At the OFR2 level, NbVRh2In (space group I4mm) (remark: doubtful: it includes the strain energy of another functional's geometry) shows an enthalpy of mixing ΔH$_{mix}$ from the I4/mmm end members V$_{2}$Rh$_{2}$In and Nb$_{2}$Rh$_{2}$In of 15.16 meV atom⁻¹.